DFT results

In₄PAsSb₂ in P4̄m2, tetragonal, indium-site silicon (next to 2 P and 2 Sb), sublattice concentration 1/16 / hybrid DFT (HSE06) / theoretical energy of the lowest unoccupied state relative to the highest occupied state 0.000 eV
RuSbP in Pmn2₁, orthorhombic, neutral ruthenium monovacancy, calculated in a cell of 24 atoms / BEEF-vdW / theoretical energy of the lowest unoccupied state relative to the highest occupied state 0.000 eV
Cd₄Hg₄S₅Te₃ in Pm, monoclinic, cadmium-site zinc (site 1 of 4), sublattice concentration 1/8 / hybrid DFT (HSE06) / theoretical energy of the lowest unoccupied state relative to the highest occupied state 0.021 eV
Ga3Al5P5As3 in Cm, neutral P vacancy (site 4 of 5), 32-atom cell / HISS / theoretical energy of the lowest unoccupied state relative to the highest occupied state 0.000 eV
niobium pentoxide in P1̄, triclinic, niobium-site cobalt, sublattice concentration 1/8 / hybrid DFT (HSE06) / theoretical energy of the lowest unoccupied state relative to the highest occupied state 1.374 eV / total spin moment per cell 4 μ_B / largest on-site spin moment 2.261 μ_B
1T-TiS2 in P-3m1, Sb substituting for Ti, 1 in 9 / r²SCAN+rVV10 / theoretical energy of the lowest unoccupied state relative to the highest occupied state 0.000 eV
CaMg6VO8 in P4/mmm, neutral O vacancy (next to 5 Mg and 1 V), 32-atom cell / hybrid DFT (HSE06) / theoretical energy of the lowest unoccupied state relative to the highest occupied state 2.778 eV / total spin moment per cell 5.999 μ_B / largest on-site spin moment 2.615 μ_B
Sn2GeSi9 in P1, In substituting for Sn (next to 2 Ge and 2 Si), 1 in 4 / SCAN / theoretical energy of the lowest unoccupied state relative to the highest occupied state 0.000 eV
MgBi₂O₆ in P4₂/mnm, tetragonal, magnesium-site titanium, sublattice concentration 1/4 / DFT (r2SCAN) / theoretical energy of the lowest unoccupied state relative to the highest occupied state 0.000 eV
In4GaN5 in I-4, Si substituting for N (next to 4 In), 1 in 15 / DFT-PBEsol / theoretical energy of the lowest unoccupied state relative to the highest occupied state 0.000 eV
MgInBi in F4̄3m, cubic, neutral magnesium self-interstitial, calculated in a cell of 24 atoms / SCAN (remark: doubtful: the moment doesn't fit the electron count, so bands are partly filled on this k-mesh) / theoretical energy of the lowest unoccupied state relative to the highest occupied state 0.000 eV
TaNbO₅ in P2₁/m, monoclinic, oxygen-site nitrogen (next to 3 Nb), with 10% nitrogen / DFT (r2SCAN) / theoretical energy of the lowest unoccupied state relative to the highest occupied state 0.000 eV
GdWO4Cl in C2/m, Te substituting for Cl, 1 in 4 / HISS / theoretical energy of the lowest unoccupied state relative to the highest occupied state 2.120 eV / total spin moment per cell 29 μ_B / largest on-site spin moment 6.943 μ_B
Ga₂Al₂P₃Sb in P3m1, trigonal, neutral aluminum-on-antimony antisite defect, calculated in a cell of 32 atoms / hybrid DFT (HSE06) / theoretical energy of the lowest unoccupied state relative to the highest occupied state 0.000 eV
TaTe₄I in P1̄, triclinic, tellurium-site phosphorus (site 3 of 4), with 12.5% phosphorus / r²SCAN+rVV10 / theoretical energy of the lowest unoccupied state relative to the highest occupied state 0.000 eV
NaHCN₂ in Pbcm, orthorhombic, neutral nitrogen monovacancy (3-fold site), calculated in a cell of 40 atoms / DFT (r2SCAN) / theoretical energy of the lowest unoccupied state relative to the highest occupied state 1.637 eV